Computed values

low-density a-InGaZnO4 (ρ = 5.53 g/cm³), O atom (bonded to 1 In, 1 Ga and 1 Zn; 3.36 Å from the defect) at an O vacancy (charge +2; the missing O was bonded to 3 In; nearest metals In at 2.3 Å, In at 2.4 Å, In at 3.0 Å, Ga at 3.5 Å and In at 3.6 Å)
functional: LAK on r2SCAN geometries
remark: such values missed their lab check; a learned potential made the glass; includes a lasting rearrangement of the glass
¹⁷O quadrupolar coupling constant C_Q: 5.01 MHz